First-principles data

## tetragonal Sr2Ag2MnO2Se2 (I4/mmm, tetragonal)
DFT-PBEsol results
magnetization M: 0.47 μB/atom

## Lu5SbBi4 (I4/m)
DFT-r2SCAN results
theoretical E_g: 0.00 eV

## monoclinic MgHg2S3 (Cm, monoclinic), Cm configuration
DFT-HSE06 results
theoretical E_g: 1.43 eV

## PbZnS2O8 (P-3)
DFT-HSE06 results
electron effective mass: 0.82 mₑ